PET-OMat-S (machine-learned potential) gives Ti$_3$CN$_2$ [C2/m, #12] a bulk modulus of 255 GPa.
GGA-PBE predicts that TeMoO$_6$ [P4/mmm, #123] (lattice parameters set to WMoO$_6$ values) has a calculated band gap of 0.00 eV.
LDA predicts that Hf$_2$ZrNiSi$_4$ [Pm, #6] (uniaxial strain ∥ [010]: +2%, transverse dimensions constant) has a density of states within about 0.2 eV of the Fermi level of 0.511 states/eV per atom.
GGA-PBE gives β′-AgZn [Pm-3m, #221] (+2.25% uniaxial deformation along [110]) (remark: doubtful: the k-mesh, or the interpolation on it, may be too coarse) an energy relative to the unstrained cell of -1.376 meV/atom and a uniaxial stress, positive in tension of 0.705 GPa.
AM05 predicts that CoRhAl$_2$ [P4/mmm, #123] has a net magnetic moment of 0.05 μB/atom.
GGA-PBE predicts that wurtzite gallium antimonide [P6$_3$mc, #186] (wurtzite-type initial configuration) has a volume of 30.0 Å³/atom.
GGA-PBE predicts that Ti$_5$SiN$_8$ [F-43m, #216] (+2% (001) biaxial strain) has a hole mass (harmonic mean over directions) of 0.583 m_e, an energy relative to the unstrained cell of 9.437 meV/atom and a mean in-plane stress, positive in tension of 7.116 GPa.
r²SCAN gives In$_2$CrF$_4$ [I4/mmm, #139] a formation energy of -2.11 eV/atom.
GW (G₀W₀@PBEsol) gives wurtzite boron arsenide a calculated band gap of 1.69 eV. When BAs (F-43m) is measured, the band gap is 1.8 eV (approximate value).
GGA-PBEsol predicts that BaC$_2$ (barium carbide) [P6/mmm, #191] has a formation energy of 1.11 eV/atom. Experiment gives BaC2 (I4/mmm) a formation enthalpy of -74.057 kJ/mol (298 K).
SevenNet-0 (machine-learned potential) predicts that Pb2SeSO6 [Pm] (+2% biaxial strain in the (010) plane) has a volume of 16.6 Å³/atom.
GGA-PBEsol predicts that NiZnGa$_2$ [P-3m1, #164] has a density of 7.025 g/cm³, a mean distance to the nearest neighbour of 2.400 Å, a lattice constant a of 3.882 Å, a lattice constant c of 4.773 Å and a mean distance from the Ga site to its 6 nearest neighbours of 2.553 Å.
vdW-DF-cx gives Cs$_2$FCl [R-3m, #166] (remark: without LO-TO splitting) a highest zone-center phonon frequency of 192 cm-1.
GGA-PBE predicts that Ni9Al3C [P4/mmm] (+1.2% biaxial strain in the (001) plane) has a volume of 11.2 Å³/atom.
vdW-DF-C09 predicts that SrCaRu2O6 [I-42m] (remark: doubtful: it includes the strain energy of another functional's geometry) has a formation energy of -2.09 eV/atom.
GGA-PBEsol gives TiBiFe2O6 [R3] a net magnetic moment of 0.02 μB/atom.
PET-MAD-S 1.6 (machine-learned potential) gives HfTiN$_2$ [P4/mmm, #123] (remark: without LO-TO splitting) a highest zone-center phonon frequency of 545 cm-1.
GGA-PBEsol predicts that K$_2$PdPbO$_4$ [I-4m2, #119] has a density of 6.385 g/cm³, a mean distance to the nearest neighbour of 2.173 Å, a lattice constant a of 4.962 Å, a lattice constant c of 9.629 Å and a mean distance from the K site to its 4 nearest neighbours of 2.506 Å.
GGA-PBEsol gives Mg$_2$SnSiO$_6$ [R3, #146] (lattice parameters set to Mg$_2$SnGeO$_6$ values) a mean distance to the nearest neighbour of 1.911 Å and a mean distance from the Si site to its 6 nearest neighbours of 1.850 Å.
LDA predicts that Pb$_2$TaSnO$_6$ [P4/mmm, #123] (at a pressure of 2.5 GPa) has a calculated band gap of 0.00 eV.
PET-OMAD-S (machine-learned potential) gives Hf2ZrTiN4 [P2/m] a formation energy of -1.93 eV/atom.
GGA-PBEsol predicts that In$_2$GaAlO$_6$ [R3, #146] (remark: without LO-TO splitting) has a highest zone-center phonon frequency of 652 cm-1.
WC predicts that Hf$_3$VCN$_3$ [Amm2, #38] has a density of states within about 0.2 eV of the Fermi level of 0.378 states/eV per atom, a spin polarisation near the Fermi level of 10.64 % and a largest spin moment on one atom of 0.740 μB.
Stillinger-Weber (force field) predicts that CdHgSeTe [P3m1, #156] (-3% (0001) biaxial strain) has a volume of 29.8 Å³/atom.